Computed values

According to GW (G0W0 from PBE), indium tantalate in Cmmm, no. 65 has a theoretical energy gap of 3.81 eV. According to PET-OMat-S (machine-learned potential), Ge6 Hf4 Ni7 in Im-3m, no. 229 (remark: without LO-TO splitting) has a highest phonon wavenumber at q = 0 (without LO–TO splitting) of 257 1/cm. According to WC+SOC, zinc silicon nitride in R3m, no. 160 has an effective mass of electrons of 0.22 m_0. At the GGA-PBE level, Ag1 As2 Ba1 Rh1 in I-4m2, no. 119 ((001)-plane biaxial strain: +3%) shows a volume per atom of 23.0 A^3/atom.